Computed values

Calculations on Ce on In's site in ZnInGaO4 (R3m) (ordered model, charge +1) with DFT-r2SCAN yield a distance from Ce to O (the 6 nearest O) of 2.27 Å and a stretching force constant between Ce and O (the 6 nearest O) of 5.0 eV/Å².